OH-terminated amorphous SiO₂ (4.1 OH nm⁻²), reaction APTES → SiC9H23NO3(H)* (in which the surface's O-H bond parts, with what it took from the surface in brackets; APTES = (3-aminopropyl)triethoxysilane), 1.45 nm² cell, gas at 10 Pa
functional: transition-state theory on HSE06-D3(BJ)//r2SCAN+rVV10
remark: r2SCAN+rVV10 missed its lab check on sticking probabilities; no saddle was found; one patch of a glass that a learned potential made; the product can fall back, so it assumes a further step that takes 1 s; the slab has a lower form
log₁₀ of the net reaction rate per surface site (s⁻¹) at 150 °C, side reactions ignored: 4.2
log₁₀ of the net reaction rate per surface site (s⁻¹) at 250 °C, side reactions ignored: 0.9
log₁₀ of the net reaction rate per surface site (s⁻¹) at 350 °C, side reactions ignored: -2.1
log₁₀ of the net reaction rate per surface site (s⁻¹) at 450 °C, side reactions ignored: -4.2

amorphous HfO2 with 6.7 OH per nm², C atom (bonded to 3 F and C; C-F 1.33 to 1.38 Å, C-C 1.51 Å) of intact adsorbed hexafluoroacetylacetone (enol), coverage 0.84 per nm²
functional: r2SCAN on r2SCAN+rVV10 geometries
remark: one small patch, and a learned potential made the glass; at best metastable, as a reacted form is lower; a bond of the surface opens
ground-state QTAIM charge of C: 1.78 e

rutile stannic oxide (P4₂/mnm, No. 136), Al-for-Sn substitution (Al_Sn), in its lowest form at each charge
functional: HSEsol
remark: the supercell may bias an open shell's anisotropy; not checked against measurements
minimum principal component of the elastic dipole tensor for q = 0 (positive = expansive): -13.5 eV
P2 (q = 0), elastic dipole tensor eigenvalue with P1 ≤ P2 ≤ P3 (positive for expansion): -12.7 eV
maximum eigenvalue of the elastic dipole tensor Pij for q = 0 (positive = expansive): -3.7 eV

amorphous oxide with a metal composition of In:Ga:Zn = 10:1:1, In atom (bonded to 6 O; 3.42 Å from the defect) at an O vacancy holding two H (charge 0; as two H on metals; the missing O was bonded to 4 In; nearest metals In at 2.1 Å, In at 2.2 Å, In at 2.3 Å, In at 2.3 Å and In at 3.4 Å)
functional: HSE06 on r2SCAN geometries
remark: such values missed their lab check, which had only other elements; a learned potential made the glass
¹¹⁵In quadrupolar coupling constant C_Q: 129 MHz

AbA-CaC-AbA-BaB stacking polytype of 4-layer WSe₂, sites lettered from the bottom, anions in capitals
functional: DFT-LDA
remark: not checked against measurements; the LDA lacks long-range dispersion
interlayer E_bind (per interface): 12.78 meV/Å^2

bare Cu(111), F atom (bonded to 3 Cu of the surface; one of 2 alike) of reacted F2 (split into 2 × F (on Cu)), coverage 1.14 per nm²
functional: PBEsol ΔSCF on r2SCAN+rVV10 geometries
remark: not checked against measurements; other products may be lower
F 1s core-electron binding energy shift (ΔCEBE) from F-bound F in F₂ vapor, vacuum-referenced by adding the adsorbate-free surface's work function: -8.80 eV

isolated neutral As–Br diatomic system, lowest electronic state found, relative to the separate atoms
functional: scalar-relativistic LDA
remark: not checked against measurements
two-body interaction energy at 0.6 Å separation: 1043.6 eV
two-body interaction energy at 0.7 Å separation: 577.1 eV
two-body interaction energy at 0.8 Å separation: 335.3 eV
two-body interaction energy at 0.9 Å separation: 206.1 eV
two-body interaction energy at 1 Å separation: 131.8 eV
two-body interaction energy at 1.1 Å separation: 85.73 eV

amorphous HfSiO4, reaction Hf-O + H2 → Hf-H + H-O of one molecule with one Hf-O bond, at one 2.06 Å bond picked as typical, with the attacked Hf bonded to 6 O, and the leaving O to 3 Hf at angles of 111° and 115° to the bond, with the molecule beside it, before it reacts
functional: r2SCAN+rVV10
remark: a learned potential made the glass
Bader charge on the attacked Hf atom: 2.66 e
Bader effective charge of the departing O atom: -1.28 e
Bader charge q of the attacking H from the incoming molecule: 0.00 e
Bader charge on the transferred H atom: 0.00 e

dissociation of adsorbed C₂H₅ into adsorbed C₂H₄ and H on the N/Ti-terminated TiN(100) surface
functional: r2SCAN+rVV10//rev-vdW-DF2
remark: not checked against measurements
reaction energy with each species adsorbed separately: 0.98 eV

β-silicon nitride, complex formed by a P-for-Si substitution and an interstitial H atom (P_Si–Hᵢ), charge -2, C1 symmetry, local vibrational mode: the highest of 2, mainly a stretch of N-H
functional: HSE06 at r2SCAN's lattice
ω_harm: 3364 cm⁻¹

one additional H atom incorporated in an amorphous MoN matrix, in one cell, at the highest saddle of the easiest endless path, with nearby atoms Mo 1.70, Mo 1.76, Mo 1.78, N 1.92 Å away, without zero-point energy
functional: PBEsol on rescaled r2SCAN geometries
remark: not checked against measurements; for H in metallic glasses such barriers are mostly above the measured ones; a learned potential made the glass
permeability activation energy EΦ per atom referenced to H₂(g): 1.06 eV
activation energy for diffusion Qd: 1.45 eV

OH-terminated amorphous TiO₂ (4.1 OH nm⁻²), HfCl4 adsorbed on a full inhibitor layer of (dimethylamino)trimethylsilane (bound by SiMe3(NMe2) + H* → SiC3H9* + C2H7N; 3.4 per nm²), less one molecule per cell,, 1.46 nm² cell, gas at 10 Pa
functional: transition-state theory on HSE06-D3(BJ)//r2SCAN+rVV10
remark: not checked against measurements; one patch of a glass that a learned potential made; with estimated vibrations
log₁₀ of the equilibrium fractional surface coverage of the undissociated molecule at 250 °C, reactions excluded: 0.0

the gas-phase ligand exchange MoF6 + BH3 → MoHF5 + BH2F
functional: CCSD(T)//ωB97X-D3(BJ)
remark: not checked against measurements; its basis overbinds saddles with such heavy atoms, so the barrier is probably too low
ΔH‡ (298 K, singlet path, vs. separated reactants): 25.0 kJ/mol

vapor-phase oxidative addition (OA) step Ru(CO)₄ + HCl → RuHCl(CO)₄
functional: transition-state theory with Eckart tunneling on ωB97M-V//ωB97X-D3(BJ)
remark: this method missed its lab check on rates; part of the path wasn't followed, so the barrier may be higher; overstated, as the saddle lies below the reactants; may be far slower at low pressure
log10 of the bimolecular rate constant in cm³/(molecule·s) at 100 °C (high-pressure limit): -11.1
log10 of the bimolecular rate constant in cm³/(molecule·s) at 200 °C (high-pressure limit): -11.6
log10 of the bimolecular rate constant in cm³/(molecule·s) at 300 °C (high-pressure limit): -11.9
log10 of the bimolecular rate constant in cm³/(molecule·s) at 400 °C (high-pressure limit): -12.0

gas-phase dissociation BMe2(NMe3) → BMe2 + NMe3
functional: B2GP-PLYP-D3(BJ)//ωB97X-D3(BJ)
remark: not checked against measurements
bond dissociation energy at 0 K: 1.00 eV

a 3-atom Pt cluster on a free monolayer of MoS2, with one top S in 16 missing, lowest form found, unreacted with the surface
functional: DFT (PBEsol)
remark: the same calculation in r2SCAN+rVV10 missed its lab check; the program warned about an electronic state
Eb/n relative to isolated gas-phase atoms (positive = bound): 5.10 eV

charge-compensated La/Ti co-doped polar orthorhombic Hf₀.₅Zr₀.₅O₂ (Pca2_1) with La on 12.5% and Ti on 6.25% of cation sites and vacancies on 3.12% of O sites, stress-free, one quasi-random Hf13Zr13La4Ti2O62 cell
functional: r2SCAN+rVV10
effective CN of La: 6.9
average bond distance of La to its bonded neighbors: 2.415 Å
effective CN of Hf: 6.6
average bond distance of Hf to its bonded neighbors: 2.130 Å
effective CN of Zr: 6.2
average bond distance of Zr to its bonded neighbors: 2.133 Å

a free-standing (10-11) film of 4 cation layers cut from hexagonal (P-3m1) La2O3, indexed on a 3.9 × 3.9 × 6.1 Å cell, bare
functional: one-shot HSE06 on r2SCAN+rVV10 orbitals and geometries
remark: not checked against measurements
surface energy σ (mean of both faces): 1.21 J/m²
energy relative to the bulk hexagonal (P-3m1) phase: 516.2 meV per cation

wz-AlN with a cation-site B concentration of 8.33%, (0001) film at +1% biaxial strain, one quasi-random Al44B4N48 cell, uniform polarization reversal through the layered hexagonal structure
functional: DFT-LDA
remark: not checked against measurements
polarization switching barrier: 324.6 meV per formula unit
energy offset of the reversed-polarization state from the starting state, without dopant migration: 0.0 meV per formula unit

Si₃N₄ film on the Si(001) substrate, N atom (bonded to 3 Si at 1.69 to 1.85 Å; 3.3 Å from the defect's centre; 2.0 Å into the amorphous Si3N4 from the interface) at interstitial H (charge -1; 1.1 Å into the amorphous Si3N4 from the interface) in a stack
functional: HSE06 hybrid DFT
remark: one small model of the interface
ground-state intrinsic atomic orbital (IAO) charge on the nitrogen atom: -1.12 e

gaseous TaHF⁺, triplet, cation of: fluorohydridotantalum
functional: ωB97X-D3(BJ)
harmonic normal-mode frequency no. 1 of 3 counted from the lowest: 504 cm⁻¹
harmonic normal-mode frequency no. 2 of 3 counted from the lowest: 795 cm⁻¹
harmonic normal-mode frequency no. 3 of 3 counted from the lowest: 2015 cm⁻¹

ZrCl4 adsorbed on bare Al(111), coverage 0.91 per nm², intact
functional: rev-vdW-DF2
remark: the same calculation in r2SCAN+rVV10 missed its lab check
adsorbate binding energy Eb (more negative = stronger binding): -1.14 eV

gaseous (tert-butylimido)tris(diethylamido)tantalum (Ta(NtBu)(NEt2)3), C atom (bonded to 3 H and C; C-C 1.53 Å; one of 3 alike), isolated molecule
functional: PBEsol ΔSCF on r2SCAN+rVV10 geometries
remark: its lab check passed, but lacked some of these elements
C 1s XPS binding energy on the vacuum scale with single-line experimental calibration: 289.73 eV
C 1s chemical shift referenced to the carbon atom bonded to 4 H in the free CH₄ molecule: -1.11 eV

NiSi₂ (nickel disilicide) (Fm3̄m, No. 225), C-for-Si substitution (C_Si)
functional: DFT (PBEsol)
remark: not checked against measurements
relaxation volume: -7.9 Å³
slope of the defect formation energy versus biaxial strain in the (001) plane (tensile positive): 45 meV/%
slope of defect formation energy vs. axial tensile strain, uniaxial stress in the [100] direction: 13 meV/%